## tetragonal Ge5C (space group I-4m2), neutral interstitial hydrogen atom (H_i), 30-atom cell, Ge-rich growth conditions
PBEsol results
formation energy: -0.5 eV

## Cd2SeTe (space group R3m), neutral Te-on-Se antisite, 28-atom cell, from the pure elements
PBEsol results
formation energy: 0.3 eV

## hexagonal InGaSSe (space group P-6m2), neutral missing sulfur atom (v_S), 32-atom supercell, referenced to the pure elements
PET-OMat-S+D3(BJ) (machine-learned potential) results
formation energy: 2.4 eV

## orthorhombic TiTaSi4 (space group F222), neutral missing titanium atom (v_Ti), 36-atom supercell, referenced to the pure elements
LDA results
remark: doubtful: it includes the strain energy of another functional's geometry
formation energy: 4.1 eV

## rhombohedral Al2CTe (space group R3m), neutral missing carbon atom (v_C), 28-atom supercell, referenced to the pure elements
MS2 results
remark: doubtful: it includes the strain energy of another functional's geometry
formation energy: 0.9 eV

## tetragonal GeSi5N8 (space group I-4), neutral nitrogen self-interstitial (N_i), 28-atom supercell, referenced to the pure elements
r²SCAN+D3(BJ)-ATM results
remark: doubtful: it includes the strain energy of another functional's geometry
formation energy: 4.1 eV

## trigonal Cd2HgSeTe2 (space group P3m1), neutral missing selenium atom (v_Se), 24-atom supercell, referenced to the pure elements
r²SCAN results
formation energy: 2.9 eV

## tetragonal Cd2SSe (space group P4/mmm), neutral missing cadmium atom (v_Cd) (next to 2 S and 4 Se), 32-atom supercell, referenced to the pure elements
r²SCAN results
formation energy: 2.7 eV

## normal spinel cobalt gallate, neutral missing gallium atom (v_Ga), 28-atom supercell, referenced to the pure elements
revPBE results
remark: doubtful: it includes the strain energy of another functional's geometry
formation energy: 4.4 eV

## hexagonal WSSe (space group P-6m2), neutral missing sulfur atom (v_S), 24-atom supercell, referenced to the pure elements
PET-MAD-S 1.6+D3(BJ) (machine-learned potential) results
formation energy: 3.9 eV

## orthorhombic HfZr3O8 (space group Amm2), neutral missing zirconium atom (v_Zr) (site 2 of 2), 24-atom supercell, referenced to the pure elements
MACE-MPA-0 (machine-learned potential) results
formation energy: 15.3 eV

## rhombohedral indium monoselenide, neutral missing selenium atom (v_Se) (site 1 of 2), 28-atom cell, Se-rich growth conditions
r²SCAN+D3(BJ) results
formation energy: 2.6 eV

## TaMoS3Se (space group P3m1), neutral Se-on-S antisite (site 2 of 3), 24-atom cell, from the pure elements
LDA results
remark: doubtful: it includes the strain energy of another functional's geometry
formation energy: 0.6 eV

## triclinic AgZn2InSe4 (space group P1), neutral missing zinc atom (v_Zn) (site 1 of 2), 32-atom supercell, referenced to the pure elements
PET-OMat-S (machine-learned potential) results
formation energy: 2.2 eV

## L12 AuCu3, neutral missing copper atom (v_Cu), 32-atom cell, Cu-rich growth conditions
PBEsol results
formation energy: 0.9 eV

## cubic Rh2CdSn (space group Fm-3m), neutral missing cadmium atom (v_Cd), 32-atom supercell, referenced to the pure elements
PET-OMAD-S (machine-learned potential) results
formation energy: 0.9 eV